Simulation summary

hydroxylated (101) surface of α-cristobalite SiO$_2$, 4.9 OH nm⁻², all single silanols, reaction O-Hf(C5H5)(NMe2)2* + H2O2 → O-Hf(C5H5)(NMe2)(OOH)* + HNMe2 (co-reactant's ligand exchange; following O-H* + HfCp(NMe2)3 → O-Hf(C5H5)(NMe2)2* + HNMe2; the grafted Hf is bonded to one O of the surface), 1.63 nm² surface cell | HSE06-D3(BJ)//r²SCAN+rVV10 (remark: not checked against measurements) | adsorption energy before reaction, E(adsorbed) − E(separated) -0.73 eV | energy change on going from the separated reactants to the separated products -0.57 eV | E$_{rxn}$ at the most stable site found (separated products vs. separated reactants) -0.82 eV | ΔE$_{rxn}$ from the separated reactants to the adsorbed products, prior to desorption -1.11 eV | energy of desorption of the gaseous product 0.54 eV
amorphous InGaZnO4 of low density (5.53 g/cm³), O atom (neighbours In at 2.08 Å (which has 4 O), In at 2.18 Å (5 O), In at 2.28 Å (6 O), In at 2.33 Å (5 O); 2.65 Å from the defect) at an O vacancy (charge +2; the missing O was bonded to 3 In and 1 Ga; nearest metals In at 1.7 Å, Ga at 2.5 Å, In at 2.5 Å, In at 2.6 Å and Zn at 3.0 Å) | LAK with a full core hole on r²SCAN geometries (remark: such values missed their lab check; a learned potential made the glass; includes a lasting rearrangement of the glass) | O K-edge onset energy relative to that of the same atom in the defect-free cell 0.40 eV | change in oxygen K-edge X-ray absorption centroid energy from that of the same atom without the defect -0.12 eV